hexagonal Zr5Pb3O (P63/mcm) was studied in r2SCAN meta-GGA, where its mean Bader effective charge QB of Zr equals 1.24 e, its mean Bader effective charge QB of Pb equals -1.57 e and its mean Bader effective charge QB of O equals -1.47 e.
BaRu(AsO4)2 (P-3) was studied in r2SCAN meta-GGA, where its mean Bader effective charge QB of Ba equals 1.70 e, its mean Bader effective charge QB of Ru equals 2.01 e, its mean Bader effective charge QB of As equals 2.79 e and its mean Bader effective charge QB of O equals -1.16 e.
Within r2SCAN meta-GGA, Li2LaTcN4 (Pmn21) is found to have a mean Bader effective charge QB of Li of 0.88 e, a mean Bader effective charge QB of La of 2.00 e, a mean Bader effective charge QB of Tc of 2.00 e and a mean Bader effective charge QB of N of -1.44 e.
monoclinic Y3TeBr7 (Cm) was studied in r²SCAN+rVV10, where its mean Bader effective charge QB of Y equals 2.03 e, its mean Bader effective charge QB of Te equals -1.11 e and its mean Bader effective charge QB of Br equals -0.71 e.
Ba3Sr2Bi3 (P63/mcm) was studied in r²SCAN+rVV10, where its mean Bader effective charge QB of Ba equals 1.11 e, its mean Bader effective charge QB of Sr equals 1.34 e and its mean Bader effective charge QB of Bi equals -1.91 e.
trigonal FePt2O6 (P-31m) was studied in r2SCAN meta-GGA, where its mean Bader effective charge QB of Fe equals 1.88 e, its mean Bader effective charge QB of Pt equals 1.75 e and its mean Bader effective charge QB of O equals -0.90 e.
Within r2SCAN meta-GGA, orthorhombic CrU2N3 (Immm) is found to have a mean Bader effective charge QB of Cr of 0.95 e, a mean Bader effective charge QB of U of 1.99 e and a mean Bader effective charge QB of N of -1.65 e.
Within r2SCAN meta-GGA, Ba2Ag7In (P-4m2) is found to have a mean Bader effective charge QB of Ba of 1.31 e, a mean Bader effective charge QB of Ag of -0.39 e and a mean Bader effective charge QB of In of 0.08 e.
Within r2SCAN meta-GGA, orthorhombic MgZn2Ga (Cmcm) is found to have a mean Bader effective charge QB of Mg of 1.59 e, a mean Bader effective charge QB of Zn of -0.39 e and a mean Bader effective charge QB of Ga of -0.81 e.
monoclinic Fe2V2O7 (C2/m) was studied in r²SCAN+U, where its mean Bader effective charge QB of Fe equals 1.57 e, its mean Bader effective charge QB of V equals 2.32 e and its mean Bader effective charge QB of O equals -1.11 e.
Within r2SCAN meta-GGA, Mn2FeB2 (Cmmm) is found to have a mean Bader effective charge QB of Mn of 0.62 e, a mean Bader effective charge QB of Fe of 0.09 e and a mean Bader effective charge QB of B of -0.66 e.
Within r2SCAN meta-GGA, NbNiGa (F-43m) is found to have a mean Bader effective charge QB of Nb of 1.26 e, a mean Bader effective charge QB of Ni of -1.11 e and a mean Bader effective charge QB of Ga of -0.15 e.
monoclinic Pb3US6 (P21/c) was studied in r²SCAN+rVV10, where its mean Bader effective charge QB of Pb equals 1.14 e, its mean Bader effective charge QB of U equals 2.17 e and its mean Bader effective charge QB of S equals -0.93 e.
Within r²SCAN+rVV10, MnPdTe2 (R3m) is found to have a mean Bader effective charge QB of Mn of 0.90 e, a mean Bader effective charge QB of Pd of -0.35 e and a mean Bader effective charge QB of Te of -0.28 e.
Within r²SCAN+rVV10, monoclinic Dy4BIBr4 (C2/m) is found to have a mean Bader effective charge QB of Dy of 1.56 e, a mean Bader effective charge QB of B of -2.41 e, a mean Bader effective charge QB of I of -0.76 e and a mean Bader effective charge QB of Br of -0.77 e.
tetragonal YAsS (P4/nmm) was studied in r2SCAN meta-GGA, where its mean Bader effective charge QB of Y equals 1.94 e, its mean Bader effective charge QB of As equals -0.57 e and its mean Bader effective charge QB of S equals -1.37 e.
rhombohedral ScAlCr2S6 (R3) was studied in r2SCAN meta-GGA, where its mean Bader effective charge QB of Sc equals 1.88 e, its mean Bader effective charge QB of Al equals 2.37 e, its mean Bader effective charge QB of Cr equals 1.42 e and its mean Bader effective charge QB of S equals -1.18 e.
monoclinic C13H14N2O4S2 (P21) was studied in r²SCAN+rVV10, where its mean Bader effective charge QB of C equals -0.05 e, its mean Bader effective charge QB of H equals 0.19 e, its mean Bader effective charge QB of O equals -1.40 e, its mean Bader effective charge QB of N equals -1.43 e and its mean Bader effective charge QB of S equals 3.19 e.
monoclinic Pt4Zn5Ga2 (P2/m) was studied in r2SCAN meta-GGA, where its mean Bader effective charge QB of Pt equals -0.92 e, its mean Bader effective charge QB of Zn equals 0.49 e and its mean Bader effective charge QB of Ga equals 0.62 e.
Within r2SCAN meta-GGA, monoclinic CuVO3 (Cm) is found to have a mean Bader effective charge QB of Cu of 0.96 e, a mean Bader effective charge QB of V of 2.18 e and a mean Bader effective charge QB of O of -1.05 e.
Within r²SCAN+rVV10, triclinic YPSe3S (P-1) is found to have a mean Bader effective charge QB of Y of 1.98 e, a mean Bader effective charge QB of P of 0.74 e, a mean Bader effective charge QB of Se of -0.60 e and a mean Bader effective charge QB of S of -0.91 e.
Within r2SCAN meta-GGA, cubic Ca6BiO8 (Fm-3m) is found to have a mean Bader effective charge QB of Ca of 1.55 e, a mean Bader effective charge QB of Bi of 2.02 e and a mean Bader effective charge QB of O of -1.42 e.
La5C2Cl9 (P-1) was studied in r2SCAN meta-GGA, where its mean Bader effective charge QB of La equals 1.92 e, its mean Bader effective charge QB of C equals -1.34 e and its mean Bader effective charge QB of Cl equals -0.77 e.
La2MgIr2Al (Ibam) was studied in r2SCAN meta-GGA, where its mean Bader effective charge QB of La equals 1.35 e, its mean Bader effective charge QB of Mg equals 1.52 e, its mean Bader effective charge QB of Ir equals -2.93 e and its mean Bader effective charge QB of Al equals 1.63 e.